formula	space group	system	functional	remark	result
Cr1 Ir7	Fm-3m, cubic	+3% biaxial strain in the (111) plane, other dimensions held	PBEsol	doubtful	magnetocrystalline anisotropy per atom (positive favours an easy axis over an easy plane) 0.014 meV per atom
Ti2Ta2AgCu5	P4mm	-	PBEsol	-	formation energy 0.03 eV atom⁻¹